Calculated properties

HSE run on HfSiO4 [I41md] (remark: doubtful: it includes the strain energy of another functional's geometry) finished: energy of mixing from SiO2 and HfO2 in the P42/mnm structure = 178.7 meV/atom